Calculated properties

N vacancy with added F near the interface of Si3N4 on the polar faces of Al0.25Ga0.75N, Al0.25Ga0.75N side of interface 1 with Si3N4 (Al0.25Ga0.75N(0001), metal polarity), distance 3.9 Å
functional: HISS
remark: one site in one model; the same calculation in HSE06 missed its lab check
transition level above valence band of Al0.25Ga0.75N (+2/0): 3.16 eV

V_N near the SiO2/Al0.25Ga0.75N interface on the polar faces of Al0.25Ga0.75N, 3.9 Å into the Al0.25Ga0.75N from interface 1, the metal face, (0001), of Al0.25Ga0.75N against SiO2, at a site bonded to 2 Al + 2 Ga
functional: HISS
remark: one site in one model; includes a wider rearrangement of the stack; not converged with the cell's size; an unsure charge correction; the same calculation in HSE06 missed its lab check
transition level above valence band of Al0.25Ga0.75N (+3/+1): 1.02 eV

an O vacancy with added N near the interface of Al2O3 on Al0.25Ga0.75N(0001), 0.8 Å into the amorphous Al2O3 from interface 1, the Ga face, (0001), of Al0.25Ga0.75N against Al2O3
functional: TASK
remark: one site in one model; the glass itself may hold the carrier; the same calculation in HSE06 missed its lab check
transition level above valence band of Al0.25Ga0.75N (+1/0): 0.57 eV